Computed values

Task: estimate the r²SCAN+rVV10 result for trigonal Cr₃SeI₄Cl₃ [P3m1].
Answer: density 4.53 g/cm³, energy above competing phases 42 meV/atom and cohesive energy 3.13 eV/atom

Q: What does r2SCAN give for tetragonal OsAl₂ [I4/mmm]?
A: The density is 9.79 g/cm³, the energy above competing phases is -87 meV/atom and the cohesive energy is 5.73 eV/atom.